Calculated properties

Crystal & Case & Theory & Remark & C_Q (e²qQ/h) of ¹⁷O [MHz] \\
\hline
a-InGaZnO$_{4}$ (low density, 5.24 g/cc) & O atom (bonded to 2 In and 1 Ga at 1.83 to 2.13 Å), defect-free, melt-quenched sample 4 & HSE06 on r²SCAN geometries & such values missed their lab check; a learned potential made the glass & 5.41 \\